Simulation summary

Q: What does DFT (LDA) give for alpha-Si3N4 (under biaxial strain of +2.4% in the (10-10) plane) (remark: doubtful)?
A: The harmonic mean of the directional hole effective masses is 1.451 m₀.

Q: What does SCAN give for zinc-blende AlAs in F-43m (+2.4% uniaxial strain along [001])?
A: The harmonic mean of the directional hole effective masses is 0.262 m₀, the strain energy per atom is 3.416 meV atom⁻¹ and the uniaxial stress (tension positive) is 2.035 GPa.

Q: What does DFT (PBEsol) give for Ti3CaBa2O9 in Cmmm (under +3.6% shear between [001] and [100]) (remark: doubtful)?
A: The harmonic mean of the directional hole effective masses is 1.170 m₀.

Task: estimate the DFT (r2SCAN) result for HfZrTi2O8 in P2 (+0.5% uniaxial strain along [010]).
Answer: harmonic mean of the directional hole effective masses 1.652 m₀

Q: What does PBE+D3(BJ) give for Sn2GeSiO8 in P2/m?
A: The harmonic mean of the directional hole effective masses is 1.488 m₀.

Q: What does DFT (PBEsol) give for PbSiS4 in I-4?
A: The harmonic mean of the directional hole effective masses is 0.613 m₀, the Voigt–Reuss–Hill shear modulus is 9.52 GPa, the VRH-averaged elastic modulus E is 23.76 GPa, the elastic constant C11 is 28.43 GPa and the elastic constant C12 is 0.76 GPa.

Task: estimate the DFT (PBEsol) result for Hf2N2Se in P-3m1 (on the lattice of Hf2N2S).
Answer: harmonic mean of the directional hole effective masses 0.376 m₀, Voigt–Reuss–Hill shear modulus 102.0 GPa, VRH-averaged elastic modulus E 263.8 GPa, elastic constant C11 340.4 GPa and elastic constant C12 186.1 GPa

Q: What does PBE+D3(BJ) give for AlGaLu2O6 in C2/m?
A: The harmonic mean of the directional hole effective masses is 2.063 m₀.

Task: estimate the WC result for AlYN2 in P3m1.
Answer: harmonic mean of the directional hole effective masses 1.881 m₀

Task: estimate the DFT (PBE) result for WHfO5 in Pmn21 (remark: doubtful).
Answer: harmonic mean of the directional hole effective masses 4.251 m₀

Q: What does PBEsol+D3(BJ) give for GaIn3Se2S2 in P3m1 (under biaxial strain of -1% in the (0001) plane)?
A: The harmonic mean of the directional hole effective masses is 0.208 m₀.

Q: What does revPBE+D3(BJ) give for AgBiSeTe in R3m (+2.4% biaxial strain in the (11-20) plane, other dimensions held)?
A: The harmonic mean of the directional hole effective masses is 0.284 m₀, the strain energy per atom is 6.843 meV atom⁻¹ and the average in-plane normal stress (+ tensile, − compressive) is 1.417 GPa.

Q: What does rev-vdW-DF2 give for AlN in P63/mmc?
A: The harmonic mean of the directional hole effective masses is 1.937 m₀.

Task: estimate the DFT (PBEsol) result for Zn5SSe4 in R3m.
Answer: harmonic mean of the directional hole effective masses 0.250 m₀

Task: estimate the DFT (r2SCAN) result for HgSiO3 in R32.
Answer: harmonic mean of the directional hole effective masses 1.151 m₀

Q: What does DFT (PBEsol) give for SnGeSi2O8 in Pm?
A: The harmonic mean of the directional hole effective masses is 1.370 m₀.